Computed values

We ran ωB97M-V//r2SCAN+rVV10 on the reaction O-H* + O-SiH2(NEt2)* → (O)2SiH2* + HNEt2 (later ligand exchange; following O-H* + SiH2(NEt2)2 → O-SiH2(NEt2)* + HNEt2; the grafted Si is bonded to one O of the surface) on OH-terminated amorphous SiO2 (4.1 OH/nm²) (1.45 nm² simulation cell) (remark: r2SCAN+rVV10 missed its lab check on barriers; may be largely strain; one patch of a glass that a learned potential made) and found that its forward activation energy is 0.54 eV, its energy barrier of the reverse surface reaction, from adsorbed products is 0.92 eV and its overall energy barrier including desorption (largest rise from any state to a later one) is 0.62 eV. When the reaction Si2H6(g) → SiH3* + SiH3* (dissociative adsorption) at the two atoms of one dimer (bare Ge and bare Ge) on otherwise H-terminated Si(001)-(2×1) (2.36 nm² simulation cell) is calculated with HSE06-D3(BJ)//r2SCAN+rVV10 (remark: r2SCAN+rVV10 missed its lab check on barriers), the Ea from the adsorbed state is 0.84 eV, the ΔE‡ measured from the infinitely separated reactants is 0.25 eV, the reverse barrier height Eb,rev is 2.69 eV and the energetic span δE, max(Ej − Ei) with state j after state i is 0.84 eV. When the etch step *Ni + *Cl → NiCl(g) (the Ni is an adatom, and takes Cl from the terrace) on NiAl(110), terrace coverage 1.1 Cl/nm² (in-plane supercell area: 0.92 nm2) is calculated with r2SCAN+rVV10 (remark: not checked against measurements; another form of the site takes a further ligand with no barrier), the barrier height is 0.06 eV and the transition-state energy relative to the adsorbed products is 0.49 eV. We ran HSE06-D3(BJ)//r2SCAN+rVV10 on the reaction O-H* + AlMe3 → O-AlMe2* + CH4 (AlMe3 = trimethylaluminium) on a-Al2O3 with a surface OH coverage of 7.2 per nm² (1.11 nm² periodic slab model) (remark: r2SCAN+rVV10 missed its lab check on barriers; a lower path may exist; includes a surface proton's move; one patch of a glass that a learned potential made; the slab has a lower form) and found that its activation barrier relative to the adsorbed state is 0.49 eV.